Calculated properties

r²SCAN+D3(BJ) run on YSc2Pd3(110) (P4/mmm), 7.1 Å thick layer finished: γ_surf = 1.48 J/m2
PBEsol run on Be4SeTe3 (P-4m2), P substituting for Se, 1 in 8 (remark: doubtful) finished: energy of substitution = 1.70 eV
r2SCAN run on Ru5Co2(11-20) (R-3m), 4.0 Å thick layer (remark: doubtful: it includes the strain energy of another functional's geometry) finished: γ_surf = 2.75 J/m2
HSE06 run on NaAuPbSe2 (P-1), Sb atom occupying a Pb lattice site (Sb_{Pb}), 1/6 substitution finished: calculated widest band gap in the vicinity of the Fermi level = 1.066 eV, calculated occupied-unoccupied gap = 0.000 eV
PBEsol run on AuSnBi (F-43m), neutral Au on the Sn site (Au_{Sn}), supercell size: 24 atoms finished: density of electronic states g(E) within roughly 0.4 eV on either side of the Fermi level = 0.464 states/eV per atom
HSE06 run on WMoSi2 (P4mm), neutral Mo-on-W antisite, 32-atom cell finished: density of electronic states g(E) within roughly 0.4 eV on either side of the Fermi level = 0.260 states/eV per atom
r²SCAN+SOC run on Mg4RhPd2Au (R-3m), neutral vacancy on the Au sublattice (V_{Au}), 32-atom supercell, referenced to the pure elements (remark: doubtful: it includes the strain energy of another functional's geometry) finished: defect formation energy = 1.44 eV
LDA run on Cu3Au-type MnPd3 (remark: doubtful: it includes the strain energy of another functional's geometry) finished: enthalpy of formation = -0.10 eV per atom
HSE06 run on CsSnSb (P63mc), Si atom occupying a Sb lattice site (Si_{Sb}), 1/8 substitution finished: calculated occupied-unoccupied gap = 0.000 eV, net spin magnetization integrated over the cell = 1 μB, max. atomic spin moment m_s = 0.122 μB
r2SCAN run on Sr2CaGa2P4 (P1) finished: atomic volume = 24.1 A^3/atom
PBEsol run on Mg2SiO4 (Cmc21), Cr atom occupying a Si lattice site (Cr_{Si}), 1/6 substitution finished: energy of substitution = 2.66 eV
HISS run on Au4Zn(10-11) (R-3m), 10.0 Å thick layer finished: density of electronic states g(E) within roughly 0.2 eV on either side of the Fermi level = 0.285 states/eV per atom
HSE06 run on MoRu4Al3(100) (I4/mmm), 4.2 Å thick layer finished: density of electronic states g(E) within roughly 0.2 eV on either side of the Fermi level = 0.530 states/eV per atom
BLYP run on Ga3Al5P5As3 (Cm), Cd atom occupying a Ga lattice site (Cd_{Ga}) (site 3 of 3), 1/6 substitution finished: calculated widest band gap in the vicinity of the Fermi level = 1.145 eV, calculated occupied-unoccupied gap = 0.000 eV
HSE12s run on V5Cr (P63/mmc) finished: density of electronic states g(E) within roughly 0.4 eV on either side of the Fermi level = 0.416 states/eV per atom
BEEF-vdW run on TeBr4 (C2/c), neutral He interstitial (He_{i}), supercell size: 30 atoms finished: calculated widest band gap in the vicinity of the Fermi level = 2.320 eV, calculated occupied-unoccupied gap = 2.320 eV
vdW-DF2 run on Co2Pd3Ni (Cm), Ga atom occupying a Ni lattice site (Ga_{Ni}), 1/6 substitution (remark: doubtful: it includes the strain energy of another functional's geometry) finished: energy of substitution = -0.85 eV
r2SCAN run on Sr2Ag3In6 (P31m), neutral vacancy on the Sr sublattice (V_{Sr}), supercell size: 33 atoms finished: mean outward relaxation of the nearest neighbours around the defect = -0.022 Å, maximum atomic displacement in the host lattice = 0.231 Å
HSE06 run on Cs4RuO4 (I4/m), (001) surface, 8.8 Å film (remark: not the ground state) finished: average nearest-neighbor distance = 2.243 Å, film thickness measured between the outermost atomic centers = 6.170 Å, minimum interatomic distance = 1.885 Å
r2SCAN run on MnCo2Sn (Fm-3m), Pd substituting for Mn, 1 in 8 finished: density of electronic states g(E) within roughly 0.4 eV on either side of the Fermi level = 0.529 states/eV per atom, spin polarization near the Fermi level = -5.50 %, net spin magnetization integrated over the cell = 39.66 μB, max. atomic spin moment m_s = 3.495 μB
HSE03 run on Mg4Pt5Sn6 (Cm), neutral Mg on the Pt site (Mg_{Pt}) (site 4 of 5), supercell size: 45 atoms finished: density of electronic states g(E) within roughly 0.4 eV on either side of the Fermi level = 0.339 states/eV per atom
r2SCAN run on HfNb2Sn(010) (P21/m), 3.6 Å thick layer finished: average nearest-neighbor distance = 2.670 Å, film thickness measured between the outermost atomic centers = 2.451 Å, minimum interatomic distance = 2.433 Å
r2SCAN run on Ti4C2SbP (P-6m2), (11-20) surface, 6.3 Å film finished: average nearest-neighbor distance = 2.188 Å, film thickness measured between the outermost atomic centers = 5.684 Å, minimum interatomic distance = 1.993 Å
r2SCAN run on Al3GaGe2O10 (Cm) finished: enthalpy of formation = -2.56 eV per atom